[r2SCAN molecular dynamics] hydroxylated monoclinic HfO2(-111), with 2.3 terminal OH and 2.3 bridging OH per nm², then modified (added HCl: 0.8 per nm²), recoil ejection of H2O from the surface, kick along the outward normal to the group H2O as a whole, which has 1 O-Hf bond to the surface and whose O lies 0.59 Å below the highest atom, 1.31 nm² cell at 0 K (remark: not checked against measurements; may be off, as the trajectory didn't conserve energy well; the threshold for a recoil of one of its atoms alone could be quite different): threshold recoil energy = 1.62 eV, ratio of the threshold recoil energy to the frozen-atom removal energy = 0.89